HSE06 gives Zn$_{3}$CdSe$_{2}$Te$_{2}$ [Pm] ((010) in-plane biaxial strain of -1.2%) a longest Se bond length in the first coordination shell of 2.660 angstrom and an ε$_{⊥}$ (normal to the (010) plane) of 0.948 %.
r²SCAN predicts that marcasite-type FeSe$_{2}$ [Pnnm] has a longest Se bond length in the first coordination shell of 2.531 angstrom.
r²SCAN+D3(BJ) gives In2SeS [Cm] a longest Se bond length in the first coordination shell of 2.676 angstrom.
HSE06 predicts that Hg$_{2}$Cd$_{5}$S$_{6}$Se [Imm2] (-2% uniaxial strain parallel to [100]) has a longest Se bond length in the first coordination shell of 2.650 angstrom and a mean ε$_{trans}$ of 0.697 %.
HSE06 gives SnHgLi$_{2}$SeTe$_{3}$ [Cm] (+0.8% uniaxial strain parallel to [010]) a longest Se bond length in the first coordination shell of 2.762 angstrom and a mean ε$_{trans}$ of -0.253 %.
r²SCAN+rVV10 gives BiSc$_{3}$SeTe$_{5}$ [Cm] ((100) in-plane biaxial strain of +1%) a longest Se bond length in the first coordination shell of 3.352 angstrom and an ε$_{⊥}$ (normal to the (100) plane) of -0.707 %.
r²SCAN predicts that Pt$_{2}$Cs$_{4}$S$_{2}$TeSe [Cm] (pressurized to 4 GPa) has a longest Se bond length in the first coordination shell of 2.478 angstrom and a volumetric change of -10.27 %.
r²SCAN gives Hg2Zn2Se3Te [Cm] (+1.2% biaxial strain in the (001) plane) a longest Se bond length in the first coordination shell of 2.693 angstrom and an ε$_{⊥}$ (normal to the (001) plane) of -1.401 %.